LaAg3Al (space group Cm, monoclinic) by HSE06 => formation energy -0.26 eV per atom